According to ωB97M-V/SMD//B3LYP-D4, aqueous-phase oxidative attack of H$_2$SO$_5$ on the Ge–Ge bond of a GeH(OH)$_2$-GeH$_3$ cluster representing germanium (3 further explicit waters, etchant at 1 mol/L, its parts already together, multistep oxidation) (remark: this method missed its lab check; probably too high, as this functional overestimates saddles with a long O-O bond) has a Gibbs energy of the third transition state relative to the separated reactants (2 Ge-O bonds form, Ge-Ge breaks and O-O breaks, 25 °C) of 98.9 kJ/mol. According to r2SCAN-D4/SMD//B3LYP-D4, the aqueous cleavage of the Si-H bond of SiF$_3$-H by HF$_2$⁻ with NH$_4$⁺ (3 further explicit waters, etchant at 1 mol/L, its parts already together, associative path) (remark: this method missed its lab check; in ωB97M-V/SMD it lies below a neighboring minimum, so is no barrier from that side) has a Gibbs free energy of TS3 (Si-O bond cleavage and H transfer) relative to the separated reactants at 25 °C of -12.3 kJ mol⁻¹. According to PBE0-D3(BJ)/SMD//B3LYP-D4, Si–O bond cleavage in Si(OSiH$_3$)(OH)F-OSiH$_3$ (a cluster model of SiO$_2$) by H$_3$PO$_4$ together with H$_3$O⁺ in aqueous solution (3 further explicit waters, etchant at 1 mol/L, its parts already together, associative path) (remark: this method missed its lab check; in ωB97M-V/SMD it lies below a neighboring minimum, so is no barrier from that side) has a ΔG(TS3, Si–O cleavage) vs. separated reactants at 25 °C of 67.8 kJ mol⁻¹.